Simulation summary

SevenNet-0 (machine-learned potential) gives In$_2$AlGaO$_6$ (R3) ((0001)-plane biaxial strain: -1%) a strain energy per atom of 2.543 meV per atom and a mean in-plane normal stress in the tension-positive convention of -3.706 GPa.
PBE+D3(BJ) gives SnPtS$_4$ (P2/m) (-2.25% biaxial strain in (001), no Poisson relaxation) a strain energy per atom of 8.738 meV per atom and a mean in-plane normal stress in the tension-positive convention of -3.168 GPa.